Simulation summary

With N12-SX, we obtain for ST12 Si a theoretical band-gap energy of 1.67 eV. When Si (adamantine, Fd-3m) is measured, the band gap is 1.12 eV (300 K). With DFT (r2SCAN), we obtain for BaAuZn2 in R3m (on the lattice of BaCuZn2) an electronic density of states near the Fermi level (within about 0.2 eV) of 0.501 states/eV per atom, a ⟨vF⟩ of 6.237 10⁵ m/s, a direction-averaged ωp of 5.418 eV, a ħω_p,ab of 6.358 eV, a c-axis Drude plasma frequency of 2.691 eV and a ρ × λ (directional average) of 13.79 10⁻¹⁶ Ω m².